Simulation summary

## AlCuTeS (Cc, #9), (010) facet
band alignment (HSE06, as a correction to r2SCAN+rVV10) results
minimum band offset relative to CdTe (HSE06): 0.18 eV
VBO for holes coming from CdTe (HSE06, most stable face): 0.18 eV
electron injection barrier from CdTe at the most stable face (HSE06): 0.76 eV

## calcite-type indium borate (R-3c, #167), (10-14) facet
band alignment (HSE06, as a correction to r2SCAN+rVV10) results
minimum band offset relative to CdTe (HSE06): 0.50 eV
VBO for holes coming from CdTe (HSE06, most stable face): 2.71 eV
electron injection barrier from CdTe at the most stable face (HSE06): 0.50 eV

## VCa2O3 (P-3m1, #164), (10-12) facet
band alignment (HSE06, as a correction to r2SCAN+rVV10) results
minimum band offset relative to CdTe (HSE06): -3.44 eV
VBO for holes coming from CdTe (HSE06, most stable face): -3.44 eV
electron injection barrier from CdTe at the most stable face (HSE06): 4.89 eV

## tristrontium tungstate (R-3, #148), (11-20) facet
band alignment (HSE06, as a correction to r2SCAN+rVV10) results
remark: from the mean of two faces 0.7 eV apart; about 0.3 eV less on a face of like energy
minimum band offset relative to CdTe (HSE06): -0.24 eV
VBO for holes coming from CdTe (HSE06, most stable face): -0.24 eV

## ilmenite-type MnZnO3, (0001) facet
band alignment (HSE06, as a correction to r2SCAN+rVV10) results
minimum band offset relative to CdTe (HSE06): 0.36 eV
VBO for holes coming from CdTe (HSE06, most stable face): 1.45 eV
electron injection barrier from CdTe at the most stable face (HSE06): 0.36 eV

## sodium indium tungstate (P2/c, #13), (010) facet
band alignment (HSE06, as a correction to r2SCAN+rVV10) results
minimum band offset relative to CdTe (HSE06): 0.84 eV
VBO for holes coming from CdTe (HSE06, most stable face): 2.36 eV
electron injection barrier from CdTe at the most stable face (HSE06): 0.84 eV

## TiGeO3 (R-3, #148), (0001) facet
band alignment (HSE06, as a correction to r2SCAN+rVV10) results
minimum band offset relative to CdTe (HSE06): -0.05 eV
VBO for holes coming from CdTe (HSE06, most stable face): -0.05 eV
electron injection barrier from CdTe at the most stable face (HSE06): 0.51 eV